AgZnHgGaS2Se2 in Cm
functional: GGA-PBEsol
average distance d_avg from Hg to the 4 nearest atoms: 2.598 Å
average distance d_avg from Zn to the 4 nearest atoms: 2.421 Å